Q: What does HSE06-D3(BJ)//r²SCAN+rVV10 give for the ligand transfer F* + SiCl(CH3)3 → Cl* + SiF(CH3)3, which hands Cl to a top Zr atom (originally bonded to 6 F) on β-ZrF₄ (100) surface (surface area of 1.54 nm² per cell) (remark: r2SCAN+rVV10 missed its lab check on barriers; a lower path may exist)?
A: The energy barrier from the adsorbed state is 1.03 eV, the transition state energy with respect to the separated reactants is 0.01 eV, the ETS − E_products(ads) is 0.99 eV and the effective activation energy Ea,eff (largest uphill climb from any state to a later one, desorption included) is 1.03 eV.

Task: estimate the r²SCAN+rVV10 result for the reaction HCOOH → CHO2* + H* (by C-H scission) on clean (0001) surface of ruthenium (A = 1.01 nm² per cell) (remark: this method missed its lab check on barriers; a lower path may exist; the saddle may be that of another motion).
Answer: reaction barrier from the adsorbed state 0.25 eV and ETS relative to the separated reactants -0.76 eV

Q: What does RPBE//r²SCAN+rVV10 give for the etch step (*O)3Si(OCH3) + HCl(g) → (*O)3SiCl + CH3OH(g) (HCl replacing OCH3) on α-cristobalite SiO₂(101) surface with 4.9 single silanols/nm² (simulation cell of 1.63 nm²) (remark: r2SCAN+rVV10 missed its lab check on barriers)?
A: The activation energy Ea with respect to the adsorbed reactant state is 1.44 eV, the TS energy relative to isolated reactants is 1.32 eV and the transition-state energy relative to the adsorbed products is 1.10 eV.

Q: What does rev-vdW-DF2//r²SCAN+rVV10 give for the etch step (*N)3Si(NH2) + HF(g) → (*N)2SiF(NH2) + *NH (HF breaking the Si-N back bond, with a neighbouring group of the surface as the proton's relay) on amorphous Si₃N₄ surface terminated with 4.3 NH₂ and 4.3 NH per nm² (four-coordinate Si site, Si-N = 1.73/1.73/1.79/1.79 Å in the initial state, 1.79 Å bond dissociates, 1.16 nm² periodic cell) (remark: r2SCAN+rVV10 missed its lab check on barriers; a higher saddle may lie on the way; its edge-sharing tetrahedra may be unusually reactive; one patch of a glass that a learned potential made; one site of one small amorphous model; the surface is metastable, as it has a lower form)?
A: The activation energy Ea with respect to the adsorbed reactant state is 1.37 eV, the TS energy relative to isolated reactants is 0.40 eV and the ΔE‡_rev is 2.30 eV.

Task: estimate the RPBE//r²SCAN+rVV10 result for the reaction SiH2Br2(g) → SiH2Br* + Br* (dissociative adsorption) at the two atoms of one dimer (bare Si and bare Si) on (001)-oriented Si with an otherwise Cl-saturated 2×1 surface reconstruction (in-plane supercell area of 2.36 nm²) (remark: r2SCAN+rVV10 missed its lab check on barriers).
Answer: reaction barrier with respect to the adsorbed initial state 0.11 eV, TS energy relative to isolated reactants 0.11 eV and ΔE‡_rev 1.35 eV

Task: estimate the rev-vdW-DF2 on r²SCAN+rVV10 geometries result for the reaction La-O + H2O → La-OH + H-O of one molecule with one La-O bond in amorphous LaAlO₃ network (for one 2.5 Å bond chosen for a low-energy transition state, attacked La bonded to 6 O, leaving O bonded to 1 Al and 3 La at 91°, 111° and 141° to that bond) (remark: barely checked against measurements; a learned potential made the glass; other bonds change too; probably about 0.2 eV too low, to judge by coupled cluster on molecules; the search is unsure in glasses with a metal; next to no barrier is left with zero-point energy; the attacked bond doesn't fully break).
Answer: Ea (from the molecule's lowest state next to the bond) 0.03 eV

Task: estimate the r²SCAN+rVV10 result for the etch step CCl4(g) → CCl3 (on 2 Zr) + Cl (on 1 Zr), where the CCl3 is held only through its Cl, with no bond from its C to the surface (CCl4 breaking its C-Cl bond) on (100)-oriented ZrN with a clean surface (surface area of 1.36 nm² per cell) (remark: not checked against measurements; no saddle was found).
Answer: activation energy referenced to the starting configuration of the path 0.00 eV

Task: estimate the rev-vdW-DF2//r²SCAN+rVV10 result for the reaction O-H* + Mo(cht)(CO)3 → O-Mo(CO)3(cht·H)* (Mo(cht)(CO)3 = tricarbonyl(cycloheptatriene)molybdenum) on O-covered TiN(111) (1 ML O in the sites the next N layer would occupy), 1/3 of the O carrying H (A = 0.93 nm² per cell) (remark: r2SCAN+rVV10 missed its lab check on barriers; a higher saddle may lie on the way; a lower path may exist; crowded by its periodic images).
Answer: reaction barrier from the adsorbed state 1.45 eV and ETS relative to the separated reactants 0.62 eV

Q: What does r²SCAN+rVV10 give for the reaction Si-O + H2O → Si-OH + H-O of one molecule with one Si-O bond in amorphous La₂Si₂O₇ network (one typical bond, r(Si–O) = 1.6 Å, CN(attacked Si) = 4 O, CN(leaving O) = 1 Si + 2 La, θ at O = 124°, 134° relative to the bond) (remark: barely checked against measurements; a learned potential made the glass; other bonds change too; probably about 0.2 eV too low, to judge by coupled cluster on molecules; the search is unsure in glasses with a metal; the highest of 3 saddles; includes the molecule's move from another atom, where it may react more easily; a higher saddle may lie on the way)?
A: The Ea (from the molecule's lowest state next to the bond) is 1.61 eV.

Task: estimate the r²SCAN+rVV10 result for the reaction H* + H* → H2(g) (recombinative desorption) at two bonded surface atoms (Ga-H and N-H) on otherwise clean GaN(11-20) surface (A = 1.14 nm² per surface cell) (remark: this method missed its lab check on barriers).
Answer: activation energy 2.09 eV and barrier for the back reaction of the adsorbed products 1.01 eV

Task: estimate the RPBE//r²SCAN+rVV10 result for the etch step ClF3(g) → ClF2 (near the surface, with no covalent bond to it) + F (on 1 S), where the ClF2 is held as an anion (ClF3 breaking its Cl-F bond) on monolayer MoS2 (surface area of 1.40 nm² per cell) (remark: not checked against measurements).
Answer: energy barrier from the adsorbed state 0.16 eV, transition state energy with respect to the separated reactants 0.23 eV, backward reaction barrier 0.05 eV and overall barrier (largest rise from any state to a later one) 0.23 eV

Task: estimate the rev-vdW-DF2//r²SCAN+rVV10 result for the ligand transfer F* + GaCl3 → Cl* + GaFCl2, which hands Cl to a top Ga atom (originally bonded to 3 F and 2 O) on fluorinated beta-Ga₂O₃(010), 11.6 F/nm² (surface area of 1.37 nm² per cell) (remark: r2SCAN+rVV10 missed its lab check on barriers; a higher saddle may lie on the way; a lower path may exist; the surface is metastable, as it has a lower form).
Answer: energy barrier from the adsorbed state 0.75 eV, transition state energy with respect to the separated reactants -0.82 eV and ETS − E_products(ads) 0.30 eV